DFT results

palladium silicide (P-62m, No. 189), palladium-site bismuth, most stable of the symmetry-inequivalent sites by r²SCAN (remark: not checked against measurements) → dissolution energy of Bi with elemental bulk Bi and Pd as reference states 2.43 eV
zirconium carbide (Fm-3m, No. 225), carbon-site zinc, rich limits from the elemental reference phases or the onset of spontaneous vacancy formation, neglecting secondary compound phases by RPBE on r2SCAN geometries (remark: not checked against measurements) → solution energy of Zn under Zr-rich conditions, relative to bulk Zn 2.19 eV, solution energy of Zn under C-rich conditions, relative to bulk Zn 3.06 eV
amorphous phase of MgAl<sub>2</sub>O<sub>4</sub>, one Kr atom, lowest-energy site in one cell, centered 1.63 Å from the nearest atom of the pristine glass, shortest contact Kr–O 2.63 Å by PBE0-D3(BJ) on r2SCAN+rVV10 geometries (remark: not checked against measurements; a learned potential made the glass; bonds of the glass change) → insertion energy (from the gas phase, negative when bound) 2.59 eV
IrSi (Pnma), In on Ir's site by RPBE on r2SCAN geometries (remark: not checked against measurements) → dissolution energy of In with elemental bulk In and Ir as reference states 1.88 eV
dimolybdenum carbide (Pbcn, No. 60), carbon-site gold, rich limits from the elemental reference phases or the onset of spontaneous vacancy formation, neglecting secondary compound phases by optB86b-vdW on r2SCAN geometries (remark: not checked against measurements) → solution energy of Au under Mo-rich conditions, relative to bulk Au 6.15 eV, solution energy of Au under C-rich conditions, relative to bulk Au 6.71 eV
one Y atom dissolved in the fluorosilicate dielectric (SiOF) with 7% F, defect charge 0, energetically preferred site of each cell, arithmetic mean over cells by HSE06 on r2SCAN geometries (remark: not checked against measurements; the glass is a bond-switching model; charge or spin leaves the guest in some cells) → solution energy with a gas-phase Y atom as reference -3.16 eV
tantalum hemicarbide (P-3m1, No. 164), tantalum-site gallium, rich limits from the elemental reference phases or the onset of spontaneous vacancy formation, neglecting secondary compound phases by PBEsol on r2SCAN geometries (remark: not checked against measurements) → solution energy of Ga under Ta-rich conditions, relative to bulk Ga 2.72 eV, solution energy of Ga under C-rich conditions, relative to bulk Ga 1.72 eV
trimolybdenum silicide (Pm-3n, No. 223), silicon-site rhenium, rich limits from the elemental reference phases or the onset of spontaneous vacancy formation, neglecting secondary compound phases by r²SCAN (remark: not checked against measurements) → solution energy of Re under Mo-rich conditions, relative to bulk Re 0.71 eV, solution energy of Re under Si-rich conditions, relative to bulk Re 2.03 eV
tantalum nitride (P-62m, No. 189), tantalum-site aluminum, lowest-energy inequivalent site, rich limits bounded by the elemental phases or spontaneous vacancy formation, competing compounds not considered by RPBE on r2SCAN geometries (remark: not checked against measurements; may not be converged with the cell's size) → solution energy of Al under Ta-rich conditions, relative to bulk Al 1.30 eV, solution energy of Al under N-rich conditions, relative to bulk Al -0.67 eV
vanadium aluminum carbide (P6<sub>3</sub>/mmc, No. 194), chlorine trapped by the aluminum vacancy, Cl coordinated by 3 V, vacancy formation energy included, Cl referenced to Cl<sub>2</sub> gas and removed Al to elemental Al by RPBE on rescaled r2SCAN geometries (remark: not checked against measurements) → E<sub>sol</sub> (no ZPE) 2.49 eV, heat of solution with the ZPE correction calculated in r2SCAN 2.53 eV
TiB2 (P6/mmm), Ga on B's site, rich limits set by the pure elements or spontaneous vacancies, ignoring other compounds by RPBE on r2SCAN geometries (remark: not checked against measurements; may not be converged with the cell's size) → solution energy of Ga under Ti-rich conditions, relative to bulk Ga 2.65 eV, solution energy of Ga under B-rich conditions, relative to bulk Ga 4.20 eV
molybdenum phosphide (P-6m2, No. 187), fluorine trapped by the molybdenum vacancy, F coordinated by 2 Mo and 4 P, vacancy formation energy included, F referenced to F<sub>2</sub> gas and removed Mo to elemental Mo by RPBE on rescaled r2SCAN geometries (remark: not checked against measurements) → E<sub>sol</sub> (no ZPE) 1.38 eV, heat of solution with the ZPE correction calculated in r2SCAN 1.41 eV